Crystal, Symmetry, Case, Theory, Remark, Computed Eg [eV], lab value
wurtzite InSb, -, shear strain of +2.25% between the [112̄0] and [0001] directions, DFT-PBEsol, -, 0.0, "unstrained InSb (ZnS type, F-43m): band gap = 0.17 eV (298 K)"
HfPtSSe3, Cm, -, DFT (LDA), -, 0.5, -
Ni3B, I-42m, on the lattice of Fe3B, DFT-HSE06, -, 0.0, "unstrained Ni3B (Pnma): band gap = 0 eV (a metal, no gap)"
B₅N₂Sb₃, #8, -, WC, -, 0.0, -
AuSnSb, P213, +3% biaxial strain in the (001) plane, DFT-HSE06, -, 0.0, -
Zr₄CN, #65, -, DFT-HSE06, -, 0.0, -
PbCuF₆, #143, -, DFT-PBEsol, -, 0.0, -
Cd2Zn3STe4, R3m, +4.5% shear strain between [1-100] and [11-20], WC, -, 0.2, -
NbGaO₄, #1, "P1 chemical order, 65% hetero-pairs", optB88-vdW, -, 2.4, -
ZnMgS₂, #1, "ordered, space group Cm", HSEsol, -, 3.7, -
IF5, Cmc21, at 4 GPa, evGW0@PBEsol, -, 8.2, -
Os₂PO₅, #141, -3% [001] uniaxial strain, DFT-PBEsol, -, 0.0, -
inverse Heusler CoMn₂Ge, #216, +3.6% [110] uniaxial strain, PBEsol+SOC, doubtful, 0.0, -
C₁₄H₁₂Cl₆Si₂, #2, (001) in-plane biaxial strain of +1%, DFT (LDA), -, 4.1, -
Al₄InBP₆, #8, -, DFT (LDA), -, 0.7, -
SrPbMgH6, P3m1, on the lattice of BaSrMgH6, LAK, -, 2.5, -